SnPbI6 [R3, No. 146], +2.25% shear strain between [1-100] and [0001] by PBE+D3(BJ) -> strain energy Es 0.352 meV per atom, tangential stress 0.121 GPa